{"formula": "(101)-oriented GaAl₂N₃ surface", "sg": "Cm, #8", "xc": "HSE06, as a correction to r2SCAN", "electron affinity by HSE06 [eV]": 1.87, "ionisation energy by HSE06 at the most stable face [eV]": 6.59}
{"formula": "TlIn₃Se₄", "sg": "I422, #97", "xc": "DFT-r2SCAN", "net magnetic moment [μB/atom]": 0.00}
{"formula": "Ti₄Fe₄Si₇", "sg": "I4/mmm, #139", "xc": "DFT-r2SCAN", "formation energy [eV/atom]": -0.59}
{"formula": "(100)-oriented Bi₂TeS₂ surface", "sg": "Pnma, #62", "xc": "RPBE", "adsorption energy of H by RPBE [eV]": 1.04}